Simulation summary

We ran r2SCAN + spin-orbit coupling on intermetallic CsRb₃Mg₂Pb₂ (Pm) and found that its valence-band spin splitting Δv is 28 meV, its spin splitting of the conduction band is 14 meV and its CB spin-splitting coefficient α is 0.76 eV Å.